Computed values

Task: estimate the v2-sregTM result for the (010) surface of ordered Mg$_{0.5}$Hg$_{0.5}$S [Pmc2$_1$, orthorhombic] (film 14.0 angstroms in thickness).
Answer: valence band maximum below the vacuum level 6.34 eV

Q: What does LDA give for gold at the molybdenum position in D019 Co$_3$Mo (1/6 substitution)?
A: The electronic DOS in a window of about ±0.4 eV centered on the Fermi energy is 1.208 states/eV per atom, the spin polarization near E$_F$ is -12.07 %, the total magnetic moment per cell is 9.51 μB and the maximum site-projected spin moment is 0.797 μB.

Q: What does r²SCAN give for the (11$\bar{2}$0) surface of CoIr$_2$Ru$_2$ [R3m, rhombohedral] (film 5.3 angstroms in thickness) (remark: doubtful)?
A: The surface formation energy is 2.92 J/m^2.

Task: estimate the SevenNet-0 (machine-learned potential) result for the (11$\bar{2}$0) surface of Al$_2$BaPt [R3m, rhombohedral] (film 4.4 angstroms in thickness).
Answer: surface formation energy 0.83 J/m^2

Task: estimate the r²SCAN result for the (100) surface of BaSn2Te3 [C2/c] (14.0 Å film).
Answer: valence band maximum below the vacuum level 5.54 eV

Q: What does r2SCAN+rVV10 give for copper at the iron position in Ba$_3$CaFe$_2$O$_9$ [P$\bar{3}$m1, trigonal] (1/6 substitution) (remark: doubtful: the cell isn't fully relaxed)?
A: The total magnetic moment per cell is 3 μB and the maximum site-projected spin moment is 2.381 μB.

Task: estimate the HSE result for Ag$_4$AlZn$_5$ [P4/mmm, tetragonal] (remark: doubtful: it includes the strain energy of another functional's geometry).
Answer: ΔE$_f$ 0.00 eV per atom

Q: What does GGA-PBEsol give for the (100) surface of Mg$_4$ScSe$_5$ [I4/mmm, tetragonal] (film 5.8 angstroms in thickness)?
A: The surface formation energy is 0.92 J/m^2.

Task: estimate the PET-MAD-S 1.6 (machine-learned potential) result for HfNb$_2$Ta$_2$ [R$\bar{3}$m, rhombohedral] (remark: without LO-TO splitting).
Answer: ω$_{max}$(Γ) 165 1/cm

Task: estimate the HSE result for the (110) surface of Cl$_2$KTl [Fm$\bar{3}$m, cubic] (film 8.0 angstroms in thickness).
Answer: surface formation energy 0.16 J/m^2

Q: What does GGA-PBEsol give for the (010) surface of LiP (lithium monophosphide) [P2$_1$/c, monoclinic] (film 7.4 angstroms in thickness)?
A: The surface formation energy is 0.80 J/m^2.

Q: What does GGA-PBEsol give for AlPd$_2$ScSr [I$\bar{4}$m2, tetragonal] (remark: without LO-TO splitting)?
A: The ω$_{max}$(Γ) is 286 1/cm.

Q: What does HSE give for AlAsIn$_4$P$_4$ [Imm2, orthorhombic]?
A: The computed width of the largest electronic gap close to E$_F$ is 1.514 eV and the computed energy of the lowest unoccupied state relative to the highest occupied state is 1.514 eV.

Q: What does r²SCAN give for MgMnAu2 [Fm-3m]?
A: The ΔE$_f$ is -0.46 eV per atom.

Task: estimate the GGA-PBEsol result for the (001) surface of Ag$_2$GeK$_2$Se$_4$ [Fddd, orthorhombic] (film 10.7 angstroms in thickness).
Answer: electron affinity (EA) 3.39 eV

Task: estimate the rVV10 result for a free-standing 2D crystal of Hf$_2$S$_6$V [R$\bar{3}$, rhombohedral] (N = 2 layers).
Answer: electronic DOS in a window of about ±0.2 eV centered on the Fermi energy 0.522 states/eV per atom, spin polarization near E$_F$ 99.80 % and maximum site-projected spin moment 1.053 μB

Q: What does LDA give for a sheet of AsNbO4 [P-1] (1 layer)?
A: The reciprocal of the direction-averaged inverse hole effective mass is 1.701 mₑ.

Experiment gives CdS0.6Te0.4 (alloy) an optical gap of 1.54 eV (film, direct allowed transition, Tauc plot).
Q: What does HSE give for ordered CdS$_{0.6}$Te$_{0.4}$ [Cm, monoclinic]?
A: The computed width of the largest electronic gap close to E$_F$ is 1.090 eV and the computed energy of the lowest unoccupied state relative to the highest occupied state is 1.090 eV.

Task: estimate the LDA result for silicon at the gallium position in Ca$_5$GaGe$_2$ [I4/mcm, tetragonal] (1/4 substitution) (remark: doubtful: it includes the strain energy of another functional's geometry).
Answer: energy of substitution -0.29 eV

Task: estimate the r²SCAN result for a thin film exposing the (10$\bar{1}$0) face of Ca$_3$Ga$_3$Ge$_2$Mn (thickness ≈ 12 Å, indices referred to the ordered cell, Sr substituted for the outermost Ca).
Answer: electronic DOS in a window of about ±0.2 eV centered on the Fermi energy 0.386 states/eV per atom, spin polarization near E$_F$ -16.71 % and maximum site-projected spin moment 3.928 μB

Q: What does WC give for neutral antisite platinum on the nickel sublattice (site 3 of 4) in CoFe$_6$Ni$_4$Pt [Cm, monoclinic] (36-atom supercell)?
A: The electronic DOS in a window of about ±0.4 eV centered on the Fermi energy is 0.863 states/eV per atom, the spin polarization near E$_F$ is -45.60 %, the total magnetic moment per cell is 61.96 μB and the maximum site-projected spin moment is 2.780 μB.

Task: estimate the PET-MAD-S 1.6 (machine-learned potential) result for Hf2ZrSe4 [P1].
Answer: enthalpy of mixing ΔH$_{mix}$ from the C2/m end members Zr$_3$Se$_4$ and Hf$_3$Se$_4$ -4.744 meV per atom

Task: estimate the r²SCAN result for the (100) surface of LaCuS2 [Pnma] (7.2 Å film).
Answer: surface formation energy 0.55 J/m^2

Q: What does HSE give for the (11$\bar{2}$0) surface of Au$_2$PtSc$_4$Zn [R$\bar{3}$m, rhombohedral] (film 9.4 angstroms in thickness)?
A: The computed E$_g$ is 0.00 eV.